{"compound": "monoclinic HfO2", "space_group": "P21/c", "system": "N on O's site next to Sn on Hf's site, charge +2, spin 1/2, on the O site with 3 Hf at a mean 2.08 Å, about C1 symmetry, nucleus: Hf with 7 O at 2.05 to 2.26 Å, 3.06 Å from the atom with the most spin", "method": "HSE06", "remark": "the isotropic part lacks core polarization", "principal component of A(¹⁷⁷Hf) with the smallest absolute value [MHz]": 14.8, "intermediate-magnitude principal value of the ¹⁷⁷Hf hyperfine tensor [MHz]": 14.9, "hafnium-177 hyperfine interaction tensor eigenvalue farthest from zero [MHz]": 19.3}